DFT results

Calculations on a substitutionally disordered alloy of Fe₀.₅Ru₀.₅Si (Pm-3m) with r2SCAN meta-GGA yield a V/N of 11.4 Å3/atom.
Calculations on N₂ScTi(0001) (R-3m) (top layer a half layer of Sc, then N) with r2SCAN meta-GGA yield an outward displacement of the outermost Sc atoms relative to the slab centre of -0.21 Å.
With r2SCAN meta-GGA, we obtain for C₄OTi₅(10-110) (R-3m) (top layer C4OTi5, then C4OTi5) an outward displacement of the outermost C atoms relative to the slab centre of 0.05 Å and an outward displacement of the outermost O atoms relative to the slab centre of -0.07 Å.
Calculations on the (100) surface of Sr2MgWO6 (Fm-3m) (ending in half a plane of Sr2O2 over MgWO4, from the bulk band edges) with HSE06 hybrid DFT yield an ionisation energy of 4.81 eV.
With HSE06 hybrid DFT, we obtain for carbon incorporated on the phosphorus sublattice (C_P) in CaP₂Sr₂ (Ibam) a transition level ε(+3/+2) measured from the VBM of 0.08 eV, a transition level ε(+3/+2) measured down from the CBM of 1.89 eV, a transition level ε(+2/0) measured from the VBM of 0.43 eV, a transition level ε(+2/0) measured down from the CBM of 1.54 eV, a transition level ε(0/−1) measured from the VBM of 1.04 eV and a transition level ε(0/−1) measured down from the CBM of 0.92 eV.
Calculations on Cu₃PS₂Se₂(100) (Pmn2₁) (top layer CuPSe₂, then S, from the bulk band edges) with HSE06 hybrid DFT yield an ionisation energy of 5.98 eV.
Calculations on the (101) surface of SrNi2Ge2 (I4/mmm) (ending in Ge over Ni) with r2SCAN meta-GGA yield an electron work function of 4.34 eV.
With r2SCAN with HSE06 band edges, we obtain for sulfur incorporated on the arsenic sublattice (S_As) in As₄Mg (P4₁2₁2) (site multiplicity 8, Wyckoff letter b, coordinates 0.02, 0.9, 0.13) an E_ZPL (hole capture, initial charge 0) of 0.93 eV, a Franck-Condon shift dFC for capture of a hole by a center of charge 0 of 0.47 eV, an average phonon energy for hole capture in charge state 0 of 16 meV, a Huang–Rhys factor (lower bound) for hole capture in the 0 charge state of 28.3, a classical barrier for nonradiative hole capture in charge state 0 of 0.12 eV and a luminescence peak if a centre of charge 0 captures a hole radiatively of 0.47 eV.